compound  case  theory  remark  In 3d core-level shift (CLS) from the mean In binding energy in the pristine film [eV]
a-InGaZnO4 (cooling rate 270 K/ps)  In atom (with a share of the trapped electrons; neighbours O at 2.07, 2.09 and 2.21 Å; nearest metal Zn at 2.63 Å; 1.83 Å from the defect) at an O vacancy holding one H (charge -1; as H on metal; the missing O was bonded to 2 In, 1 Ga and 1 Zn; nearest metals Zn at 1.8 Å, In at 1.8 Å, Ga at 1.9 Å, In at 2.7 Å and Ga at 3.3 Å)  r2SCAN ΔSCF  not checked against measurements; a learned potential made the glass; it may ionize in a larger cell; metals trap two of the electrons, and in HSE06 such forms are almost never as stable as charge +1; includes a lasting rearrangement of the glass; without the cell's charged background, about 0.2 eV higher per unit of positive charge  -0.92